When Te at the fcc Cu Σ9 (221)[1-10] symmetric tilt GB (replacing Cu at the most open boundary site, coverage of one solute atom per 0.77 nm²) is calculated with r2SCAN (remark: this method missed its lab check), the energy of the segregated solute minus that of the solute on a substitutional site in bulk Cu is -0.48 eV.